Simulation summary

When ZrMoGe in Pnma, #62 is calculated with r²SCAN, the degree of current spin polarization (negative when minority-spin dominated) is 0.00 %, the lowest intraband plasma frequency over all polarization directions is 2.51 eV, the maximum directional plasma frequency ωp,max is 3.31 eV, the ρ0λ is 22.9 10⁻¹⁶ Ω m², the best-axis resistivity scaling figure of merit ρ0 × λ is 18.9 10⁻¹⁶ Ω m² and the ρλ figure of merit along the least favorable axis is 30.6 10⁻¹⁶ Ω m².

We ran r²SCAN+rVV10 on Sc2O in R-3m, #166 and found that its principal plasma energy ratio ħω_p,mid/ħω_p,max is 1, its integrated solar absorptance A_sol of an optically flat surface is 43 %, its visible light transmission (VLT) at 10 nm film thickness is 34 %, its localised surface plasmon Q factor (−ε1/ε2) for 1064 nm light is 0.35, its power reflection coefficient at 1064 nm is 66 % and its polarised reflectance contrast ΔR at 1064 nm is 25 points.

We ran HSE06 on corundum-type Lu2S3 and found that its volume per atom is 23.9 Å³ per atom.

When BaCrReO6 in P312 is calculated with HSE06, on the structure from r²SCAN, of the electrons alone, at long wavelengths, the birefringence is 0.340 and the refraction index is 2.061.

When Sc5GeTe5 in C2/m, #12 is calculated with vdW-DF3-opt2, the volume per atom is 25.9 Å³ per atom.

We ran G₀W₀@r²SCAN on Fe2P-type Pt2Ge in P-62m and found that its hot-electron lifetime at 2 eV (G0W0) is 19.1 fs, its electron inelastic mean free path λ at 2 eV in the G0W0 approximation is 11.1 nm, its electron inelastic mean free path λ at 5 eV in the G0W0 approximation is 2.1 nm, its G0W0 hole lifetime at 2 eV is 13.3 fs and its G0W0 hole inelastic mean free path at 2 eV is 1.5 nm.

We ran r²SCAN with the coupling to phonons on CdSc8S4 in I4/m and found that its γ (r2SCAN, with SOC correction if any) is 32.66 mJ/(mol K²).

We ran r²SCAN, from the Fermi surface on Nd6Zn5 in Immm and found that its ⟨ħω_p⟩ is 2.91 eV.